First-principles data

Crystal  Symmetry  System  Theory  Remark  Result
K2CuO2  -  (110) thin film, ca. 11 Å thick, in the ordered crystal's own setting, outermost Cu sites occupied by Co  DFT (PBEsol)  -  net spin moment 0.4 μB per atom
CaSb2 (calcium diantimonide)  Fddd  substitutional gallium on the antimony site (next to 4 Ca and 8 Sb), sublattice concentration 1/16  r2SCAN meta-GGA  doubtful: it includes the strain energy of another functional's geometry  substitution energy 0.5 eV
KNaZn3O4  Cm  neutral sodium-on-zinc antisite (site 2 of 3), 27 atoms/cell  LC-ωPBE  doubtful  calculated largest eigenvalue gap in the neighborhood of the Fermi level 5.981 eV; calculated energy separation between the highest filled and lowest empty states 5.981 eV
Fe3Al2  Fdd2  (010) surface, 6.1 Å film  DFT (PBEsol)  doubtful: the cells may differ in a second way, such as a distortion that only some of them made, so their differences needn't come from the stated change  surface energy γ 2.3 J m⁻²
Ba2AgZn3In4  C222  Al substituting for In (site 2 of 3), 1 in 12  HSE06 hybrid DFT  -  substitution energy 0.4 eV
Pd8AuIn2  C2/m  (001) slab, film 12.1 angstroms in thickness  HISS  -  density of states within about 0.2 eV of the Fermi energy 0.298 states/eV per atom
Zn2SnSiP4  I-4  -  DFT (PBEsol)  -  calculated largest eigenvalue gap in the neighborhood of the Fermi level 1.086 eV; calculated energy separation between the highest filled and lowest empty states 1.086 eV
PoI4 (polonium tetraiodide)  P-1  substitutional sulfur on the iodine site (2-fold site), sublattice concentration 1/24  HLE16  -  net spin magnetization integrated over the cell 0.995 μB; maximum site-projected spin moment 0.431 μB
WTiO4  -  (110) thin film, thickness ≈ 7 Å, indexed as {100} in the underlying tetragonal cell  DFT (PBEsol)  -  a-axis lattice constant 5.738 angstrom; b lattice parameter 9.497 angstrom; mean NN distance 1.869 angstrom; thickness d from the bottommost to the topmost atom 6.906 angstrom
YZnGa3  I4mm  -  PET-OMAD-S (machine-learned potential)  -  elastic stiffness constant C11 82.15 GPa; elastic stiffness constant C12 86.38 GPa; elastic stiffness constant C13 52.51 GPa; elastic stiffness constant C33 129.9 GPa; elastic stiffness constant C44 -9.36 GPa
Cs2IBr3F2  I4mm  -  PBEsol+D3(BJ)  -  electron band mass 0.46 mₑ
Ag5Te2S  C2/c  -  PET-OMAD-S (machine-learned potential)  -  GH 8.60 GPa; Young's modulus (Voigt–Reuss–Hill average) 23.84 GPa; maximum zone-centre vibrational frequency of the computational cell 320.6 cm⁻¹; ν_VRH 0.387; polycrystalline longitudinal sound velocity 2.561 km s⁻¹; speed of sound (shear waves, polycrystal) 1.099 km s⁻¹